Computed values

reactant complex of the gas-phase protolysis Pt(CH3O)(CH3)(cod) + CH3OH → Pt(CH3O)2(cod) + CH4, singlet; cod: 1,5-cyclooctadiene
functional: ωB97X-D3(BJ)
interatomic distance R(Pt-C) for the bond cleaved during the reaction: 2.04 Å
Pt–C Mayer BO (bond cleaved in the reaction): 0.95
interatomic distance R(H-O) for the bond cleaved during the reaction: 0.98 Å
H–O Mayer BO (bond cleaved in the reaction): 0.92
Pt–O distance (bond formed in the reaction): 3.69 Å
platinum-oxygen bond order from Mayer analysis for the bond that the reaction forms: 0.03

product complex of the gas-phase ligand exchange Pt(MeCp)(CH3)3 + SiH(CH3)3 → PtH(MeCp)(CH3)2 + Si(CH3)4, 2S+1 = 1
functional: ωB97X-D3(BJ)
interatomic distance R(Pt-C) for the bond cleaved during the reaction: 4.24 Å
Pt–C Mayer BO (bond cleaved in the reaction): 0.00
interatomic distance R(Si-H) for the bond cleaved during the reaction: 3.58 Å
Si–H Mayer BO (bond cleaved in the reaction): 0.00
Pt–H distance (bond formed in the reaction): 1.54 Å
platinum-hydrogen bond order from Mayer analysis for the bond that the reaction forms: 0.87